Simulation summary

Crystal & Symmetry & Case & Theory & Result \\
\hline
LiPt2Sc & Fm-3m, cubic & (110)-oriented surface & r2SCAN & work function φ 4.12 eV \\
silver tetrachlorogallate & P-42c, tetragonal & - & r2SCAN+rVV10 & calculated direct band gap 3.55 eV \\
Al9Ir3Sc2 & C2/c, monoclinic & - & r2SCAN & shear modulus 89 GPa; E 222 GPa \\
RePt7 & Fm-3m & - & r2SCAN & crystal density 21.14 g/cc; cohesive energy of the solid 5.87 eV atom⁻¹; electronic DOS g(EF) 1.27 per eV per atom \\